compound	space group	case	functional	result
SeS	No. 19	Sb atom occupying a Se lattice site (site 2 of 2), 1 in 16	r²SCAN+D3(BJ)	substitution energy E_sub 0.22 eV
YTlSSe(112̄0) surface	No. 186	10.1 Å film	PBEsol	EA 2.76 eV
intermetallic Ni₂AgSn	-	film, in (100) orientation,, about 9 Å thick ({0001} on the underlying hexagonal axes)	vdW-DF2	density of states N(E) averaged over approximately EF ± 0.2 eV 0.704 states/eV per atom
Ta3Mo	Pmma	(100) surface, 6.9 Å film	PET-OMat-S (machine-learned potential)	surface energy σ 2.44 J m⁻²